Calculated properties

BaFeP2W [I-4m2, tetragonal]
functional: PET-OMat-S (machine-learned potential)
enthalpy of formation: -0.59 eV per atom